DFT results

one-shot HSE06 on r2SCAN+rVV10 orbitals and geometries gives a free-standing (110) film of 4 cation layers cut from rutile (P42/mnm) TiO2 (2×1 cell, with 4 H2O taken up on each face per 38 Å² cell) (remark: not checked against measurements; some molecules are loosely bound and turn easily; sensitive to the arrangement of H) an IE shift vs. bare film (from bulk E<sub>v</sub>, avg. of both faces) of -1.03 eV.

one-shot HSE06 on r2SCAN+rVV10 orbitals and geometries gives an M-phase (P21/c) Hf<sub>0.5</sub>Zr<sub>0.5</sub>O<sub>2</sub> (-111) film with 5 layers of metal ions and vacuum on both sides (Hf and Zr in alternate planes, with 3 HCl taken up on each face per 44 Å² cell) (remark: not checked against measurements; sensitive to the arrangement of H) an IE shift vs. bare film (from bulk E<sub>v</sub>, avg. of both faces) of 1.53 eV.

one-shot HSE06 on r2SCAN+rVV10 orbitals and geometries predicts that an M-phase (P21/c) ZrO<sub>2</sub> (100) film with 6 layers of metal ions and vacuum on both sides (with 2 H2O taken up on each face per 28 Å² cell) (remark: not checked against measurements; sensitive to the arrangement of H) has an IE shift vs. bare film (from bulk E<sub>v</sub>, avg. of both faces) of -0.99 eV.

one-shot HSE06 on r2SCAN+rVV10 orbitals and geometries gives a substrate-free HfO<sub>2</sub> film with a thickness of 6 cation layers, cut parallel to the (010) plane of the polar Pca21 crystal (polar axis c, with 1 H2O taken up on each face per 26 Å² cell) (remark: not checked against measurements; sensitive to the arrangement of H) an IE shift vs. bare film (from bulk E<sub>v</sub>, avg. of both faces) of -0.89 eV.